InNb2MoO6 in Amm2 / DFT-r2SCAN / magnetic moment 0.0 μB per atom
LiZn2InS4 in I-4 / r²SCAN+rVV10 / magnetic moment 0.0 μB per atom
rhombohedral Li2PPt3 in R-3m, rhombohedral / DFT-r2SCAN / magnetic moment 0.0 μB per atom
orthorhombic C2Re3Tc in Pmn2_1, orthorhombic / DFT-PBEsol / magnetic moment 0.0 μB per atom
rhombohedral AlS6SbSc2 in R-3, rhombohedral / r²SCAN+rVV10 / magnetic moment 0.0 μB per atom
orthorhombic Cd2NbO7Ta in Imma, orthorhombic / DFT-r2SCAN / magnetic moment 0.0 μB per atom
tetragonal AlAs4BIn2 in I-4, tetragonal / DFT-HSE06 / magnetic moment 0.0 μB per atom
hexagonal AlO in P6_3/mmc, hexagonal / DFT-r2SCAN / magnetic moment 0.0 μB per atom